When Rb2NpO2F4 (C2/m) is calculated with r²SCAN shifted to the HSE06 gap, the static refractive index n(0) is 1.58, the optical permittivity ε$_{opt}$ is 2.50, the refractive index at a wavelength of 589 nm is 1.59, the birefringence Δn at long wavelengths is 0.165, the Δn at 589 nm is 0.170 and the Abbe coefficient is 64.

When CsPbI2Cl (P4/mmm) is calculated with r²SCAN+rVV10 shifted to the HSE06 gap, the static refractive index n(0) is 2.20, the optical permittivity ε$_{opt}$ is 4.85, the refractive index at a wavelength of 589 nm is 2.54, the birefringence Δn at long wavelengths is 0.308, the Δn at 589 nm is 0.612 and the threshold energy for direct absorption of 1 per micrometer is 1.91 eV.

We ran r²SCAN+rVV10 shifted to the HSE06 gap on CsTlAgBr$_6$ (C2) and found that its static refractive index n(0) is 2.06, its optical permittivity ε$_{opt}$ is 4.24, its refractive index at a wavelength of 589 nm is 2.31, its birefringence Δn at long wavelengths is 0.352, its Δn at 589 nm is 0.684 and its threshold energy for direct absorption of 1 per micrometer is 1.31 eV.

We ran r²SCAN+rVV10 shifted to the HSE06 gap on CsKTe$_5$ (Cm) and found that its static refractive index n(0) is 3.38, its optical permittivity ε$_{opt}$ is 11.4, its refractive index at a wavelength of 589 nm is 4.05, its birefringence Δn at long wavelengths is 0.747, its Δn at 589 nm is 2.855 and its threshold energy for direct absorption of 1 per micrometer is 1.25 eV.

We ran r²SCAN+rVV10 shifted to the HSE06 gap on C$_9$H$_7$BrO$_2$ (P1) and found that its static refractive index n(0) is 1.81, its optical permittivity ε$_{opt}$ is 3.28, its refractive index at a wavelength of 589 nm is 1.86, its birefringence Δn at long wavelengths is 0.315, its Δn at 589 nm is 0.371 and its Abbe coefficient is 21.

When C$_{11}$H$_{11}$ClN$_2$O$_2$S (P$\bar{1}$) is calculated with r²SCAN+rVV10 shifted to the HSE06 gap, the static refractive index n(0) is 1.82, the optical permittivity ε$_{opt}$ is 3.31, the refractive index at a wavelength of 589 nm is 1.88, the birefringence Δn at long wavelengths is 0.391, the Δn at 589 nm is 0.457 and the Abbe coefficient is 18.

We ran r²SCAN shifted to the HSE06 gap on BaSn(OH)6 (P21/c) and found that its static refractive index n(0) is 1.65, its optical permittivity ε$_{opt}$ is 2.71, its refractive index at a wavelength of 589 nm is 1.66, its birefringence Δn at long wavelengths is 0.014, its Δn at 589 nm is 0.014 and its Abbe coefficient is 59.

When Sr$_2$NiHfS$_5$ (Cmc2$_1$) is calculated with r²SCAN shifted to the HSE06 gap, the static refractive index n(0) is 2.52, the optical permittivity ε$_{opt}$ is 6.33, the refractive index at a wavelength of 589 nm is 2.81, the birefringence Δn at long wavelengths is 0.285, the Δn at 589 nm is 0.465 and the threshold energy for direct absorption of 1 per micrometer is 1.52 eV.

We ran r²SCAN+rVV10 shifted to the HSE06 gap on Cs$_2$PtI$_4$Br$_2$ (I4/mmm) and found that its static refractive index n(0) is 2.30, its optical permittivity ε$_{opt}$ is 5.31, its refractive index at a wavelength of 589 nm is 2.86, its birefringence Δn at long wavelengths is 0.237, its Δn at 589 nm is 0.625 and its threshold energy for direct absorption of 1 per micrometer is 1.87 eV.

We ran r²SCAN shifted to the HSE06 gap on SrZn$_2$AsN (Cmcm) and found that its static refractive index n(0) is 3.53, its optical permittivity ε$_{opt}$ is 12.5, its refractive index at a wavelength of 589 nm is 3.71, its birefringence Δn at long wavelengths is 0.683, its Δn at 589 nm is 0.430 and its threshold energy for direct absorption of 1 per micrometer is 0.84 eV.

We ran r²SCAN shifted to the HSE06 gap on Li2Ga2Se3S (C2) and found that its static refractive index n(0) is 2.28, its optical permittivity ε$_{opt}$ is 5.21, its refractive index at a wavelength of 589 nm is 2.40, its birefringence Δn at long wavelengths is 0.027, its Δn at 589 nm is 0.037 and its Abbe coefficient is 15.

When CuTeSeCl (P2$_1$/c) is calculated with r²SCAN+rVV10 shifted to the HSE06 gap, the static refractive index n(0) is 2.77, the optical permittivity ε$_{opt}$ is 7.66, the refractive index at a wavelength of 589 nm is 3.47, the birefringence Δn at long wavelengths is 0.302, the Δn at 589 nm is 0.711 and the threshold energy for direct absorption of 1 per micrometer is 1.94 eV.